Computed values

- 4H-SiC, complex of vanadium on the silicon site and sulfur on the carbon site, 4H polytype, charge +1, spin 1, on the quasi-cubic site of C and the quasi-cubic site of Si, about C3v symmetry, nucleus: C with 3 Si at 1.84 to 1.85 Å and 1 V at 1.98 Å, 1.98 Å from the atom with the most spin, mean of 3 alike: PBEsol on HSE06 geometries isotropic ¹³C hyperfine coupling a -8.65 MHz, axial ¹³C hyperfine coupling b (A∥ = a + 2b) 1.73 MHz, net spin on the atom (in its Voronoi cell) 0.019 electrons